We ran r2SCAN+rVV10 on the etch step (*Ge)2(*GeBr)GeBr + HBr(g) → (*Ge)(*GeBr)GeBr2 + *GeH (HBr breaking the Ge-Ge back bond) on (100) germanium with a 2×1 dimer reconstruction and every dimer atom singly Br-terminated (supercell cross-section 1.28 nm²) (remark: its k-points omit Γ, so the gap may be too wide) and found that its highest occupied level of the slab relative to the vacuum level before reaction is -6.04 eV and its lowest unoccupied level of the slab relative to the vacuum level before reaction is -4.78 eV.

We ran r2SCAN+rVV10 on the etch step (*N)SiF3 + HF(g) + NH3(g) → *NH + NH3(g) + SiF4(g) (HF breaking the last Si-N back bond, with NH3 as the proton's relay; once the site has reacted with 2 HF; the site also has a dative bond to *NH2) on a-Si<sub>3</sub>N<sub>4</sub> (NH<sub>2</sub> areal density = 4.3 nm⁻², NH areal density = 4.3 nm⁻²) (silicon atom with starting bonds of 1.61, 1.61 and 1.63 Å to fluorine and 1.73 and 2.15 Å to nitrogen, losing the 1.73 Å bond, 1.16 nm² simulation cell) (remark: its edge-sharing tetrahedra may be unusually reactive; one patch of a glass that a learned potential made; one site of one small amorphous model; the surface is metastable, as it has a lower form) and found that its position of the slab's highest occupied electronic level after the step and loss of any gaseous product (vacuum level set to zero) is -4.83 eV, its vacuum-aligned lowest unoccupied level of the product slab, free of gaseous products is -0.82 eV and its outward surface dipole change per cell from before to after the step, with any gas-phase product removed is 0.05 e Å.